Computed values

a-HfO₂/a-In₃GaZn₂O₈ interface with a nearby oxygen vacancy, site in the amorphous In₃GaZn₂O₈ film, 2.8 Å off interface 2, bonds to 3 indium and 1 zinc / TASK (remark: one site in one model; a metastable level in HSE06; the glass itself may hold the carrier; the same calculation in HSE06 missed its lab check) / thermodynamic charge-state transition energy (+1/0) measured from the valence band top of amorphous In₃GaZn₂O₈ 1.35 eV